First-principles data

| formula | symmetry | system | theory | remark | Q_Bader(Ca), lowest-energy state [e] | magnetic moment of the calcium atom in the minimum-energy configuration [μ_B] | ground-state relaxation volume [Å³] | shortest Ca-P distance in the lowest-energy state [Å] | shortest Ca-Mo distance in the lowest-energy state [Å] |
|---|---|---|---|---|---|---|---|---|---|
| molybdenum phosphide | P-6m2, No. 187 | calcium diffusing by the vacancy mechanism, on Mo's site, paired with a vacancy of Mo | DFT (r2SCAN) | a structure wasn't relaxed in its final electronic state | 1.23 | 0 | 9.7 | 2.59 | 3.19 |